DFT results

- beta-trisilicon tetranitride, selenium substitutional on nitrogen, N site at Wyckoff 2c (3-fold axis), q = -1, without phonon–carrier scattering, defect density 1e20 cm⁻³, orientational average: r²SCAN + T-matrix and Boltzmann transport (remark: this method missed its lab check on dopants that give free carriers; the defect's scattering is probably a little low; may not be converged in the phonon mesh; this method makes the pure crystal's conductivity far too high) added thermal resistivity at 300 K 8.6 m K/kW